Computed values

monoclinic ordered In<sub>0.2</sub>Ga<sub>0.2</sub>Al<sub>0.6</sub>N in Cm, neutral vacancy on the Al sublattice (site 2 of 3), 30-atom cell | r²SCAN+rVV10 | total spin magnetic moment of the cell 3 μB | maximum spin magnetic moment on a single atom 0.580 μB
hexagonal calcium ruthenium oxide CaRuO<sub>3</sub> in P6<sub>3</sub>22, substitutional In impurity at the Ca site, 1 in 6 | r2SCAN meta-GGA | energy of substitution 3.59 eV
trigonal ordered TiMoS<sub>3.5</sub>Te<sub>0.5</sub> in P3m1, substitutional Zr impurity at the Ti site (3-fold site), 1 in 8 | r²SCAN+D3(BJ) | energy of substitution -0.11 eV
monoclinic Br<sub>4</sub>I<sub>2</sub>K<sub>2</sub>Te in C2/m, (001) slab, 6.4 Å film | vdW-DF-cx | electron affinity 3.92 eV
monoclinic iron nickel boride FeNiB<sub>2</sub> in P2<sub>1</sub>/m | MACE-MPA-0 (machine-learned potential) | volume 7.9 Å3/atom
orthorhombic Nb-Mn-Fe-Al compound Nb<sub>4</sub>MnFe<sub>5</sub>Al<sub>2</sub> in Amm2 | r2SCAN meta-GGA | electronic DOS in a window of about ±0.4 eV centered on the Fermi energy 0.710 states/eV per atom | spin polarization near the Fermi level 40.16 % | Hill shear modulus 110.3 GPa | VRH-averaged elastic modulus E 274.8 GPa | maximum spin magnetic moment on a single atom 2.167 μB | energy of mixing ΔE<sub>mix</sub> (reference states: Nb<sub>2</sub>Mn<sub>3</sub>Al and Nb<sub>2</sub>Fe<sub>3</sub>Al, both in space group P63/mmc) -13.26 meV per atom
tetragonal Mo-Co compound MoCo<sub>3</sub> in I4/mmm, substitutional Fe impurity at the Co site (site 1 of 2), 16.7% Fe | r2SCAN meta-GGA | electronic DOS in a window of about ±0.4 eV centered on the Fermi energy 0.773 states/eV per atom | spin polarization near the Fermi level -26.20 % | total spin magnetic moment of the cell 5.653 μB | maximum spin magnetic moment on a single atom 2.660 μB
cubic Mg-Ni-Ag compound Mg<sub>2</sub>NiAg in Fm-3m, neutral vacancy on the Ni sublattice, 32-atom cell | MS-PBEl | electronic DOS in a window of about ±0.4 eV centered on the Fermi energy 0.422 states/eV per atom
chalcopyrite CuBSe2 in I-42d, P substituting for Cu, 1 in 8 | SevenNet-0+D3(BJ) (machine-learned potential) | energy of substitution 1.71 eV
orthorhombic ordered Hg<sub>0.25</sub>Zn<sub>0.75</sub>S in Pmn2<sub>1</sub>, substitutional Cu impurity at the Zn site (site 1 of 2), 1 in 12 | DD-r²SCANH | computed largest eigenvalue gap in the neighborhood of the Fermi level 1.381 eV | computed occupied-unoccupied gap 1.065 eV | total spin magnetic moment of the cell 1 μB | maximum spin magnetic moment on a single atom 0.504 μB
spinel Mg<sub>2</sub>O<sub>4</sub>V, substitutional Na impurity at the Mg site, 1 in 8 | GGA-PBEsol | electronic DOS in a window of about ±0.4 eV centered on the Fermi energy 0.362 states/eV per atom | spin polarization near the Fermi level 95.92 % | total spin magnetic moment of the cell 3 μB | maximum spin magnetic moment on a single atom 0.728 μB
hexagonal zirconium molybdenum boride Zr<sub>2</sub>MoB<sub>6</sub> in P6/mmm, (10-10) slab, 9.3 Å film | HSE06 hybrid DFT | computed bandgap 0.00 eV
Sn5Ge7 in P2, Si substituting for Ge (site 4 of 4), 1 in 14 | HSE06 hybrid DFT (remark: doubtful: it includes the strain energy of another functional's geometry) | energy of substitution 0.17 eV
monoclinic scandium niobium oxide ScNbO<sub>4</sub> in C2/c, (110) slab, 9.0 Å film | HSE06 hybrid DFT | average nearest-neighbour interatomic distance 1.914 Å | z<sub>max</sub> − z<sub>min</sub> of the slab's atomic positions 8.283 Å | separation of the closest pair of atoms 1.818 Å
tetragonal yttrium scandium indium nitride YScIn<sub>2</sub>N<sub>4</sub> in P4mm, (110) slab, 9.4 Å film | HSE06 hybrid DFT | electron affinity 2.61 eV
NbMoS2Se2, Te substituting for S (next to 1 Mo and 2 Nb) in a sheet, 1 in 12 | WC (remark: doubtful) | workfunction 5.58 eV